DFT results

crystal  case  functional  minimum principal value of the onsite force-constant tensor Φ$_{ii}$ of the carbon atom [eV/Å²]  on-site force constant of C along the intermediate principal axis [eV/Å²]  on-site force constant of C along the stiffest direction [eV/Å²]
rock-salt MgO  $\mathrm{C_{Mg}}$, charge state -2, 2 unpaired electrons, off-site C resembling a vacancy-interstitial pair  GGA-PBEsol  6.9  9.0  37.4